DFT results

When the Vac_In defect in cubic indium(III) oxide (charge +1, spin 1, on the In site with 6 O at a mean 2.19 Å, about C1 symmetry, nucleus: In with 5 O at 2.10 to 2.19 Å, 4.58 Å from the atom with the most spin, mean of 2 alike) is calculated with DD-PBE0 on HSE06 geometries (remark: a lower, rearranged state exists; the state is in doubt), the quadrupolar coupling constant CQ of ¹¹⁵In is 291 MHz and the local spin population from Voronoi analysis is -0.001 electrons.
When a Sn_In-Vac_In pair in IGZO [P2/m] (Ga and Zn ordered in rows, charge -1, spin 1/2, on the In site with 6 O at a mean 2.19 Å and the In site with 6 O at a mean 2.19 Å, about C1 symmetry, nucleus: In with 6 O at 2.09 to 2.27 Å, 2.23 Å from the atom with the most spin) is calculated with r²SCAN on HSE06 geometries, the quadrupolar coupling constant CQ of ¹¹⁵In is 142 MHz and the local spin population from Voronoi analysis is -0.006 electrons.